First-principles data

At the r2SCAN meta-GGA level, CaCuP (space group #194) shows an average Ca Bader charge of 1.43 e, an average Cu Bader charge of -0.08 e and an average P Bader charge of -1.35 e.
At the r2SCAN meta-GGA level, La2Pt7 (space group #166) shows an average La Bader charge of 1.69 e and an average Pt Bader charge of -0.48 e.
According to r2SCAN meta-GGA, Ga2La2Ru (space group #12) has an average La Bader charge of 1.19 e, an average Ru Bader charge of -1.03 e and an average Ga Bader charge of -0.68 e.
At the r2SCAN meta-GGA level, CuGa (space group C2/m) shows an average Cu Bader charge of -0.20 e and an average Ga Bader charge of 0.20 e.
According to r2SCAN meta-GGA, CuNi (space group #164) has an average Ni Bader charge of -0.01 e and an average Cu Bader charge of 0.01 e.
According to r²SCAN+rVV10, GdSb3Sr3 (space group #9) has an average Sr Bader charge of 1.36 e, an average Gd Bader charge of 1.59 e and an average Sb Bader charge of -1.89 e.
At the r²SCAN+rVV10 level, AsGa3Te3 (space group #31) shows an average Ga Bader charge of 0.70 e, an average As Bader charge of -0.73 e and an average Te Bader charge of -0.46 e.
According to r²SCAN+rVV10, BaBr6Cs3Rb2 (space group #12) has an average Cs Bader charge of 0.77 e, an average Rb Bader charge of 0.82 e, an average Ba Bader charge of 1.38 e and an average Br Bader charge of -0.89 e.